the reaction CH3C(CH3)C(CH3)CH3* → CH3C(CH2)C(CH3)CH3* + H* on Ru(10-15) | r²SCAN+rVV10//rev-vdW-DF2 (remark: not checked against measurements) | reaction energy with each species adsorbed separately -0.68 eV
the reaction SiO* → O* + Si* on Mo(321) | r²SCAN+rVV10//rev-vdW-DF2 (remark: not checked against measurements) | reaction energy with each species adsorbed separately -0.49 eV